C8H20I4N2Pb (space group P21/c, #14)
functional: r2SCAN+rVV10
N 2p orbital occupancy per atom: 3.6
band center ε_2p − E_VBM of occupied N states: -8.64 eV
H 1s orbital occupancy per atom: 0.6
band center ε_1s − E_VBM of occupied H states: -6.00 eV
Pb 6s orbital occupancy per atom: 2.0
band center ε_6s − E_VBM of occupied Pb states: -6.92 eV